Calculated properties

At the HSE03 level, Ru2PtNi (Cmmm) (+0.8% biaxial strain in the (100) plane) shows an electronic density of states near the Fermi level (within about 0.2 eV) of 0.997 states/eV per atom, an average band velocity magnitude at EF of 4.991 10⁵ m/s, a strain energy Es of 2.658 meV atom⁻¹ and a direction-averaged in-plane stress σip (positive for tension) of 3.662 GPa.